Within RPBE on rescaled PBEsol geometries, the open step along [11-2] on the (111) surface of Pt (Fm-3m) (unreconstructed, one layer high) (remark: not checked against measurements; fitted to a few narrow terraces) is found to have a step interaction parameter A (E_int/L = A/w² for step length L and terrace width w) of 1431 meV Å.